LDA run on Sr2AgAuO4 in C2/m, +1% isotropic strain within the (100) plane finished: atomic volume = 15.0 Å3/atom
GFN1-xTB (tight binding) run on In2Ga4AlN7 in Imm2 finished: G_VRH = 43.55 GPa, E_VRH = 113.0 GPa, Hill-averaged Poisson ratio = 0.297, estimated Vickers hardness (empirical correlation) = 6.576 GPa, longitudinal acoustic velocity (polycrystalline average) = 5.279 km s⁻¹, polycrystalline transverse sound velocity = 2.836 km s⁻¹
HISS run on KLi2F3 in Immm, -0.8% isotropic strain within the (010) plane finished: calculated smallest direct gap = 10.74 eV, strain energy = 0.396 meV/atom, direction-averaged in-plane stress σip (positive for tension) = -0.716 GPa
PBEsol run on TiTaAl in P63/mmc (remark: without LO-TO splitting) finished: highest-frequency Γ mode without LO–TO splitting = 357 cm-1